First-principles data

NbS (P-6m2), -2% biaxial strain in the (10-10) plane / SevenNet-0 (machine-learned potential) / strain energy 12.80 meV per atom / half-trace of the in-plane stress tensor (compression negative) -6.261 GPa
TiZr$_{2}$HfO$_{8}$ (#111), biaxial ε$_{∥}$ = -0.5%, (100) plane / PET-OMat-S (machine-learned potential) / V/N 11.0 Å³/atom
ZnHg$_{3}$SeTe$_{3}$ (#6) / DFT-r2SCAN / V/N 32.2 Å³/atom
AuSr (#166) / PET-MAD-S 1.6 (machine-learned potential) / B$_{0}$ 33 GPa
MnSi (Pm-3m) / DFT-HSE06 / density of states within about 0.2 eV of the Fermi energy 0.669 states/eV per atom / mean magnitude of the group velocity on the Fermi surface 6.011 10⁵ m/s
TlAuI2 (C2/m), +0.5% uniaxial strain along [001] / SCAN+rVV10 / strain energy 0.037 meV per atom / uniaxial stress σ (positive in tension) 0.072 GPa
Ba2Cu3O5 (Cmmm) / SevenNet-0 (machine-learned potential) / E$_{form}$ -1.45 eV atom⁻¹
Ca2ThS4 (Cmmm) / SevenNet-l3i5 (machine-learned potential) / E$_{form}$ -2.04 eV atom⁻¹